r²SCAN+U gives CdCr2PaO8 (I-4m2) a total spin moment M_spin with spin–orbit coupling (SOC) of 2.99 μB per formula unit.

r²SCAN+U predicts that CsPu3F9 (P-6m2) has an average volume of cesium atoms by Bader partitioning of 43.2 Å3, an average volume of plutonium atoms by Bader partitioning of 22.2 Å3 and an average volume of fluorine atoms by Bader partitioning of 18.3 Å3.

r²SCAN shifted to the HSE06 gap gives V2Ru2SbAs (Pm) a refractive index at 589 nm in a direction 42° from the a axis of 6.15, an index of refraction along b at a wavelength of 589 nm of 6.24 and a refractive index at 22° from [001] at a wavelength of 589 nm of 6.31.

r²SCAN+U shifted to the HSE06 gap gives MnIn2GeO6 (R3) a long-wavelength refractive index of 1.99, an ε_∞ of 3.98, a refractive index at a wavelength of 589 nm of 2.05, a Δn (long-wavelength limit) of 0.047, a refractive-index anisotropy at 589 nm of 0.058 and a photon energy hν at the 1 per micron onset of direct absorption of 3.23 eV.

r²SCAN + SOC gives LaTiSbO6 (P312) a valence-band spin-splitting energy of 13 meV and a conduction-band spin splitting Δ_c of 0.00 meV.

r²SCAN shifted to the HSE06 gap gives Zn7P10 (Fdd2) a calculated absorption edge offset above E_g of 0.32 eV, a photon energy hν at the 10 per micron onset of direct absorption of 2.71 eV, a direct optical absorption coefficient α at λ = 589 nm of 0.00 per μm and an ideal PCE at 0.5 μm absorber thickness (direct transitions only) of 12.8 %.

r²SCAN predicts that MgCd2ZnO4 (Imma) has an electron effective mass along b of 0.21 m_0, an electron effective mass along c of 0.21 m_0 and an electron effective mass along a of 0.21 m_0.

r²SCAN predicts that ZrTi3N4 (Pm-3m) has a reflectance at a wavelength of 450 nm of 13 %, a reflectance at a wavelength of 550 nm of 73 %, a reflectance at a wavelength of 633 nm of 87 % and a reflectance at a wavelength of 650 nm of 88 %.